Crystal, Symmetry, Functional, Calculated E_gap [eV]
triclinic AsGdHf₃O₂₄Ti₇, P1, hybrid DFT (HSE06), 4.74
tetragonal Bi₃LuO₆, I4̄2m, hybrid DFT (HSE06), 3.37